Computed values

1. cleavage of the Sc–O bond by H2O2 (O–O bond retained) in water for the ScF2(H2O)-OSc(OH)2(H2O) cluster model of Sc2O3, explicit solvation by 3 further H2O, 1 mol dm⁻³ etchant, mechanism in which the metal first coordinates the new ligand: LC-ωPBE-D3(BJ)/SMD//B3LYP-D4 (remark: this method missed its lab check; includes the metal's uptake of water; the metal may hold too few waters; forms with a further bridge, which can be much lower, were left out) Gibbs energy of the reactant complex relative to the separated reactants (25 °C) -67.5 kJ/mol, Gibbs energy of the first transition state relative to the separated reactants (Sc-O forms, 25 °C) -43.5 kJ/mol, Gibbs energy of the first intermediate relative to the separated reactants (with the bond whole and a new group other than water on the metal, 25 °C) -75.3 kJ/mol, Gibbs energy of the second intermediate relative to the separated reactants (with the bond whole and a new group other than water on the metal, 25 °C) -80.9 kJ/mol, Gibbs energy of the third intermediate relative to the separated reactants (with the bond whole and a new group other than water on the metal, 25 °C) -79.6 kJ/mol, Gibbs energy of the fourth transition state relative to the separated reactants (Sc-O breaks, 25 °C) -37.4 kJ/mol
2. the aqueous oxidation of the Si-Ge bond of SiH3-GeH3 (a cluster model of SiGe) by H2O2 with F⁻, 3 further explicit waters, etchant at 1 mol/L, its parts already together, multistep oxidation: ωB97M-V/SMD//B3LYP-D4 (remark: this method missed its lab check) Gibbs energy of the reactant complex relative to the separated reactants (25 °C) 24.3 kJ/mol, Gibbs energy of the first transition state relative to the separated reactants (Si-O forms and 2 H transfers, 25 °C) 76.2 kJ/mol, Gibbs energy of the intermediate relative to the separated reactants (adduct, 25 °C) 70.4 kJ/mol, Gibbs energy of the second transition state relative to the separated reactants (Ge-O forms, Si-Ge breaks, O-O breaks and H transfer, 25 °C) 103.0 kJ/mol, Gibbs energy of the product complex relative to the separated reactants (25 °C) -401.3 kJ/mol
3. the aqueous cleavage of the Mo-O bond of MoO2(OH)-OMoO2OH (a cluster model of MoO3) by water, 6 further explicit waters, in pure water, hydrolysis: ωB97M-V/C-PCM//B3LYP-D4 (remark: this method missed its lab check; includes the metal's uptake of water; the metal may hold too few waters; forms with a further bridge, which can be much lower, were left out) Gibbs energy of the reactant complex relative to the separated reactants (25 °C) -37.4 kJ/mol, Gibbs energy of the transition state relative to the separated reactants (Mo-O breaks, 25 °C) -5.7 kJ/mol, Gibbs energy of the product complex relative to the separated reactants (25 °C) -14.2 kJ/mol
4. Si–Ge bond cleavage in Si(OH)3-GeH3 (a cluster model of SiGe) by NH2O⁻ in aqueous solution, associative attack at 1 molar etchant, with 3 more water molecules included explicitly: PBE0-D3(BJ)/SMD//B3LYP-D4 (remark: this method missed its lab check) Gibbs energy of the reactant complex relative to the separated reactants (25 °C) -33.9 kJ/mol, Gibbs energy of the first transition state relative to the separated reactants (Si-O forms, 25 °C) 13.4 kJ/mol, Gibbs energy of the first intermediate relative to the separated reactants (adduct, 25 °C) 1.0 kJ/mol, Gibbs energy of the second transition state relative to the separated reactants (Si-Ge breaks, 25 °C) 4.6 kJ/mol, Gibbs energy of the second intermediate relative to the separated reactants (with the bond broken and a new group on the center, 25 °C) -39.4 kJ/mol, Gibbs energy of the third transition state relative to the separated reactants (H transfer, 25 °C) -27.3 kJ/mol
5. splitting of the silicon model compound SiH2(SiH3)-SiH3 at the Si-Si bond by the HF2⁻ anion in water, no additional explicit waters, 1 M etchant, associative pathway: ωB97M-V/SMD//B3LYP-D4 (remark: this method missed its lab check; with so few waters the separated reactants lie too high, so the etchant seems too reactive) Gibbs energy of the reactant complex relative to the separated reactants (25 °C) 23.2 kJ/mol, Gibbs energy of the first transition state relative to the separated reactants (Si-F forms, 25 °C) 69.1 kJ/mol, Gibbs energy of the first intermediate relative to the separated reactants (adduct, 25 °C) 51.4 kJ/mol, Gibbs energy of the second intermediate relative to the separated reactants (with the bond broken and a new group on the center, 25 °C) 73.6 kJ/mol, Gibbs energy of the product complex relative to the separated reactants (25 °C) -82.6 kJ/mol
6. aqueous oxidation of the Si-Sb bond of SiH2(OH)-SbH2 (a cluster model of antimony-doped silicon) by H2SO5, 3 more explicit waters, c(etchant) = 1 mol/L, etchant preassembled, oxidation in one step: ωB97M-V/SMD//B3LYP-D4 (remark: this method missed its lab check) Gibbs energy of the reactant complex relative to the separated reactants (25 °C) 16.9 kJ/mol, Gibbs energy of the transition state relative to the separated reactants (Si-O forms, Sb-O forms, Si-Sb breaks, O-O breaks and 2 H transfers, 25 °C) 67.4 kJ/mol, Gibbs energy of the product complex relative to the separated reactants (25 °C) -439.9 kJ/mol
7. Si-C bond rupture in the SiF3-CH2OH model cluster by F⁻(aq), representing a pristine or plasma-processed low-k film, associative attack at 1 molar etchant, with 3 more water molecules included explicitly: DLPNO-CCSD(T)/CBS//B3LYP-D4 plus ωB97M-V/SMD solvation (remark: this method missed its lab check) Gibbs energy of the reactant complex relative to the separated reactants (25 °C) 31.3 kJ/mol, Gibbs energy of the first intermediate relative to the separated reactants (adduct, 25 °C) -27.8 kJ/mol, Gibbs energy of the second transition state relative to the separated reactants (Si-O forms, 25 °C) -2.8 kJ/mol, Gibbs energy of the second intermediate relative to the separated reactants (adduct, 25 °C) -2.9 kJ/mol, Gibbs energy of the third transition state relative to the separated reactants (Si-C breaks and H transfer, 25 °C) 105.7 kJ/mol, Gibbs energy of the product complex relative to the separated reactants (25 °C) -137.5 kJ/mol
8. the aqueous cleavage of the Ga-O bond of Ga(OH)2(H2O)-OGa(OH)2(H2O) (a cluster model of Ga2O3) by HCl, 3 further explicit waters, etchant at 1 mol/L, its parts already together, a path on which the metal first binds the new group: ωB97M-V/SMD//B3LYP-D4 (remark: this method missed its lab check; includes the metal's uptake of water; the metal may hold too few waters; forms with a further bridge, which can be much lower, were left out) Gibbs energy of the reactant complex relative to the separated reactants (25 °C) -46.2 kJ/mol, Gibbs energy of the first transition state relative to the separated reactants (Ga-Cl forms and H transfer, 25 °C) -37.9 kJ/mol, Gibbs energy of the product complex relative to the separated reactants (25 °C) -38.7 kJ/mol
9. cleavage of the SiH(OH)-Si back bond (the Si-Si bond) by aqueous F⁻ and NH4⁺ on an edge of a ten-atom Si cluster capped with H, representing a Si(100) face, extra explicit H2O: 3, etchant: 1 mol/L, preassociated, mechanism: associative: PBE0-D3(BJ)/SMD//B3LYP-D4 (remark: this method missed its lab check) Gibbs energy of the reactant complex relative to the separated reactants (25 °C) 8.4 kJ/mol, Gibbs energy of the first transition state relative to the separated reactants (Si-F forms, 25 °C) 49.3 kJ/mol, Gibbs energy of the first intermediate relative to the separated reactants (adduct, 25 °C) 34.4 kJ/mol, Gibbs energy of the second transition state relative to the separated reactants (Si-Si breaks, 25 °C) 48.6 kJ/mol, Gibbs energy of the second intermediate relative to the separated reactants (with the bond broken and a new group on the center, 25 °C) 37.4 kJ/mol, Gibbs energy of the third transition state relative to the separated reactants (H transfer, 25 °C) 40.2 kJ/mol
10. aqueous cleavage of the Ti-N bond of Ti(OOH)(OH)2-NHTi(OH)3 (a cluster model of titanium nitride in peroxide) by HO2⁻ (keeping its O-O bond), explicit solvation by 3 further H2O, 1 mol dm⁻³ etchant, mechanism in which the metal first coordinates the new ligand: r2SCAN-D4/SMD//B3LYP-D4 (remark: this method missed its lab check; includes the metal's uptake of water; the metal may hold too few waters; forms with a further bridge, which can be much lower, were left out) Gibbs energy of the reactant complex relative to the separated reactants (25 °C) -49.2 kJ/mol, Gibbs energy of the second transition state relative to the separated reactants (H transfer, 25 °C) -29.4 kJ/mol, Gibbs energy of the second intermediate relative to the separated reactants (with the bond whole and a new group other than water on the metal, 25 °C) -75.9 kJ/mol, Gibbs energy of the third intermediate relative to the separated reactants (with the bond whole and a new group other than water on the metal, 25 °C) -64.2 kJ/mol, Gibbs energy of the third transition state relative to the separated reactants (H transfer, 25 °C) -74.1 kJ/mol
11. H3PO4-mediated Si–O bond scission in the SiO2 model cluster Si(OH)F2-OSiH3 in water, no additional explicit waters, 1 M etchant, associative pathway: DLPNO-CCSD(T)/CBS//B3LYP-D4 plus ωB97M-V/SMD solvation (remark: this method missed its lab check) Gibbs energy of the reactant complex relative to the separated reactants (25 °C) 16.9 kJ/mol, Gibbs energy of the first transition state relative to the separated reactants (Si-O forms, 25 °C) 35.2 kJ/mol, Gibbs energy of the first intermediate relative to the separated reactants (adduct, 25 °C) 31.5 kJ/mol, Gibbs energy of the second transition state relative to the separated reactants (H transfer, 25 °C) 62.8 kJ/mol, Gibbs energy of the second intermediate relative to the separated reactants (adduct, 25 °C) 56.1 kJ/mol, Gibbs energy of the third transition state relative to the separated reactants (Si-O breaks, 25 °C) 59.1 kJ/mol
12. the aqueous cleavage of the Si-O bond of Si(CH3)(OH)2-OSiH3 (a cluster model of a low-k organosilicate) by HF, 2 further explicit waters, etchant at 1 mol/L, associative path: LC-ωPBE-D3(BJ)/SMD//B3LYP-D4 (remark: this method missed its lab check) Gibbs energy of the reactant complex relative to the separated reactants (25 °C) 20.8 kJ/mol, Gibbs energy of the first transition state relative to the separated reactants (Si-F forms and 2 H transfers, 25 °C) 73.4 kJ/mol, Gibbs energy of the first intermediate relative to the separated reactants (adduct, 25 °C) 68.8 kJ/mol, Gibbs energy of the second transition state relative to the separated reactants (2 H transfers, 25 °C) 69.5 kJ/mol, Gibbs energy of the second intermediate relative to the separated reactants (adduct, 25 °C) 50.4 kJ/mol, Gibbs energy of the product complex relative to the separated reactants (25 °C) 17.6 kJ/mol
13. oxidation of the Si-Si bond in the silicon cluster model Si(SiH3)3-SiH3 by aqueous H2O2/NH3, 3 additional explicit water molecules, 1 M preassociated etchant, stepwise oxidation: ωB97M-V/SMD//B3LYP-D4 (remark: this method missed its lab check) Gibbs energy of the reactant complex relative to the separated reactants (25 °C) 27.4 kJ/mol, Gibbs energy of the intermediate relative to the separated reactants (with the bond whole, 25 °C) 52.3 kJ/mol, Gibbs energy of the second transition state relative to the separated reactants (Si-O forms, Si-Si breaks and O-O breaks, 25 °C) 76.2 kJ/mol, Gibbs energy of the product complex relative to the separated reactants (25 °C) -438.9 kJ/mol
14. aqueous cleavage of the Ga-O bond of Ga(OH)2(H2O)-OZn(OH)(H2O)2 (a cluster model of an oxide of In, Ga, Zn or Sn, such as IGZO or ITO) by oxalic acid, explicit solvation by 3 further H2O, 1 mol dm⁻³ etchant, mechanism in which the metal first coordinates the new ligand: ωB97M-V/SMD//B3LYP-D4 (remark: this method missed its lab check; includes the metal's uptake of water; the metal may hold too few waters; forms with a further bridge, which can be much lower, were left out) Gibbs energy of the reactant complex relative to the separated reactants (25 °C) -64.4 kJ/mol, Gibbs energy of the first transition state relative to the separated reactants (Ga-O forms, 25 °C) -30.6 kJ/mol, Gibbs energy of the second intermediate relative to the separated reactants (with the bond whole and a new group other than water on the metal, 25 °C) -91.6 kJ/mol, Gibbs energy of the third transition state relative to the separated reactants (Ga-O breaks and H transfer, 25 °C) -37.9 kJ/mol, Gibbs energy of the product complex relative to the separated reactants (25 °C) -72.2 kJ/mol
15. oxidation of the Si-Si bond in the silicon cluster model SiH2F-SiH3 by aqueous H2O2/HCl, 3 more explicit waters, c(etchant) = 1 mol/L, etchant preassembled, oxidation in one step: ωB97M-V/SMD//B3LYP-D4 (remark: this method missed its lab check) Gibbs energy of the reactant complex relative to the separated reactants (25 °C) 18.6 kJ/mol, Gibbs energy of the transition state relative to the separated reactants (3 Si-O bonds form, Si-Si breaks, O-O breaks and 2 H transfers, 25 °C) 93.5 kJ/mol, Gibbs energy of the product complex relative to the separated reactants (25 °C) -522.6 kJ/mol
16. aqueous-phase oxidation of the Ge-Ge bond of GeH(OH)2-GeH3 (Ge cluster model) by H2O2 + HCl, 3 additional explicit water molecules, 1 M preassociated etchant, stepwise oxidation: ωB97M-V/C-PCM//B3LYP-D4 (remark: this method missed its lab check) Gibbs energy of the reactant complex relative to the separated reactants (25 °C) 8.2 kJ/mol, Gibbs energy of the first transition state relative to the separated reactants (Ge-O forms and 2 H transfers, 25 °C) 53.9 kJ/mol, Gibbs energy of the intermediate relative to the separated reactants (adduct, 25 °C) 30.7 kJ/mol, Gibbs energy of the product complex relative to the separated reactants (25 °C) -369.8 kJ/mol
17. Ge–N bond breaking by OH⁻(aq) in the GeF3-NHGe(OH)3 cluster model of an oxidized Ge nitride surface, associative attack at 1 molar etchant, with 3 more water molecules included explicitly: ωB97M-V/C-PCM//B3LYP-D4 (remark: this method missed its lab check) Gibbs energy of the reactant complex relative to the separated reactants (25 °C) -15.5 kJ/mol, Gibbs energy of the first intermediate relative to the separated reactants (adduct, 25 °C) -49.6 kJ/mol, Gibbs energy of the second intermediate relative to the separated reactants (adduct, 25 °C) -121.3 kJ/mol, Gibbs energy of the third intermediate relative to the separated reactants (adduct, 25 °C) -97.4 kJ/mol, Gibbs energy of the fourth transition state relative to the separated reactants (2 H transfers, 25 °C) -78.3 kJ/mol, Gibbs energy of the fourth intermediate relative to the separated reactants (adduct, 25 °C) -134.2 kJ/mol
18. aqueous oxidation of the Si-C bond in Si(OH)2F-CH2SiH3, a cluster model of SiC or SiCO, by H2O2 with F⁻, 3 additional explicit water molecules, 1 M preassociated etchant, stepwise oxidation: PBE0-D3(BJ)/SMD//B3LYP-D4 (remark: this method missed its lab check) Gibbs energy of the reactant complex relative to the separated reactants (25 °C) 0.5 kJ/mol, Gibbs energy of the first transition state relative to the separated reactants (Si-O forms and H transfer, 25 °C) 48.8 kJ/mol, Gibbs energy of the intermediate relative to the separated reactants (adduct, 25 °C) 41.7 kJ/mol, Gibbs energy of the second transition state relative to the separated reactants (C-O forms, Si-C breaks, O-O breaks and H transfer, 25 °C) 125.7 kJ/mol, Gibbs energy of the product complex relative to the separated reactants (25 °C) -298.9 kJ/mol
19. the aqueous cleavage of the Si-H bond of SiH(GeH3)(OH)-H (a cluster model of SiGe) by OH⁻, 3 further explicit waters, etchant at 1 mol/L, associative path: DLPNO-CCSD(T)/CBS//B3LYP-D4 plus ωB97M-V/SMD solvation (remark: this method missed its lab check) Gibbs energy of the reactant complex relative to the separated reactants (25 °C) -17.6 kJ/mol, Gibbs energy of the first transition state relative to the separated reactants (Si-O forms, 25 °C) 48.6 kJ/mol, Gibbs energy of the first intermediate relative to the separated reactants (adduct, 25 °C) 0.3 kJ/mol, Gibbs energy of the second transition state relative to the separated reactants (Si-H breaks, 25 °C) 50.8 kJ/mol, Gibbs energy of the second intermediate relative to the separated reactants (with the bond broken and a new group on the center, 25 °C) 23.7 kJ/mol, Gibbs energy of the third transition state relative to the separated reactants (H transfer, 25 °C) 28.1 kJ/mol
20. Ti–N bond breaking by HF2⁻(aq) in the TiF3-NHTi(OH)3 cluster model of an oxidized Ti nitride surface, explicit solvation by 3 further H2O, 1 mol dm⁻³ etchant, mechanism in which the metal first coordinates the new ligand: r2SCAN-D4/SMD//B3LYP-D4 (remark: this method missed its lab check; includes the metal's uptake of water; the metal may hold too few waters; forms with a further bridge, which can be much lower, were left out) Gibbs energy of the reactant complex relative to the separated reactants (25 °C) -82.4 kJ/mol, Gibbs energy of the first transition state relative to the separated reactants (Ti-F forms and H transfer, 25 °C) -55.1 kJ/mol, Gibbs energy of the intermediate relative to the separated reactants (with the bond whole and a new group other than water on the metal, 25 °C) -115.0 kJ/mol, Gibbs energy of the second transition state relative to the separated reactants (Ti-N breaks, 25 °C) -75.7 kJ/mol, Gibbs energy of the product complex relative to the separated reactants (25 °C) -205.8 kJ/mol
21. aqueous-phase rupture of the Si–O linkage by the HF/H3O⁺ pair in hafnium silicate modeled as the cluster SiF3-OHf(OH)3, extra explicit H2O: 3, etchant: 1 mol/L, preassociated, mechanism: associative: PBE0-D3(BJ)/SMD//B3LYP-D4 (remark: this method missed its lab check; includes the metal's uptake of water; the metal may hold too few waters; forms with a further bridge, which can be much lower, were left out) Gibbs energy of the reactant complex relative to the separated reactants (25 °C) -63.1 kJ/mol, Gibbs energy of the first transition state relative to the separated reactants (Si-F forms, 25 °C) -34.2 kJ/mol, Gibbs energy of the first intermediate relative to the separated reactants (adduct, 25 °C) -68.6 kJ/mol, Gibbs energy of the second transition state relative to the separated reactants (2 H transfers, 25 °C) -34.5 kJ/mol, Gibbs energy of the second intermediate relative to the separated reactants (adduct, 25 °C) -46.0 kJ/mol, Gibbs energy of the third transition state relative to the separated reactants (Si-O forms, 25 °C) -31.8 kJ/mol
22. GeH2(OH)-GeH3 + H2SO5 reaction in water (Ge–Ge bond oxidation, Ge cluster model), 3 additional explicit water molecules, 1 M preassociated etchant, stepwise oxidation: PBE0-D3(BJ)/SMD//B3LYP-D4 (remark: this method missed its lab check) Gibbs energy of the reactant complex relative to the separated reactants (25 °C) 0.5 kJ/mol, Gibbs energy of the first transition state relative to the separated reactants (Ge-O forms, 25 °C) 28.0 kJ/mol, Gibbs energy of the first intermediate relative to the separated reactants (adduct, 25 °C) 19.8 kJ/mol, Gibbs energy of the second transition state relative to the separated reactants (H transfer, 25 °C) 19.6 kJ/mol, Gibbs energy of the second intermediate relative to the separated reactants (adduct, 25 °C) 11.2 kJ/mol, Gibbs energy of the third transition state relative to the separated reactants (2 Ge-O bonds form, Ge-Ge breaks, O-O breaks and H transfer, 25 °C) 94.2 kJ/mol
23. reaction of the SiO2 model cluster Si(OSiH3)(OH)2-OH with HF2⁻ and NH4⁺ in water that breaks the Si–O bond, extra explicit H2O: 3, etchant: 1 mol/L, preassociated, mechanism: associative: PBE0-D3(BJ)/SMD//B3LYP-D4 (remark: this method missed its lab check) Gibbs energy of the reactant complex relative to the separated reactants (25 °C) 8.9 kJ/mol, Gibbs energy of the first transition state relative to the separated reactants (Si-F forms and H transfer, 25 °C) 44.1 kJ/mol, Gibbs energy of the first intermediate relative to the separated reactants (adduct, 25 °C) 31.0 kJ/mol, Gibbs energy of the second intermediate relative to the separated reactants (adduct, 25 °C) 24.6 kJ/mol, Gibbs energy of the third intermediate relative to the separated reactants (adduct, 25 °C) 31.6 kJ/mol, Gibbs energy of the third transition state relative to the separated reactants (Si-O breaks, 25 °C) 36.8 kJ/mol
24. aqueous oxidation of the Si-H bond of Si(SiH3)2(OH)-H (a cluster model of silicon) by H2O2 with HCl, 3 additional explicit water molecules, 1 M preassociated etchant, stepwise oxidation: r2SCAN-D4/SMD//B3LYP-D4 (remark: this method missed its lab check) Gibbs energy of the reactant complex relative to the separated reactants (25 °C) 16.5 kJ/mol, Gibbs energy of the first transition state relative to the separated reactants (Si-O forms and H transfer, 25 °C) 42.2 kJ/mol, Gibbs energy of the first intermediate relative to the separated reactants (adduct, 25 °C) 45.3 kJ/mol, Gibbs energy of the second transition state relative to the separated reactants (H transfer, 25 °C) 48.1 kJ/mol, Gibbs energy of the second intermediate relative to the separated reactants (adduct, 25 °C) 42.3 kJ/mol, Gibbs energy of the third transition state relative to the separated reactants (H-O forms, Si-H breaks, O-O breaks and 3 H transfers, 25 °C) 69.8 kJ/mol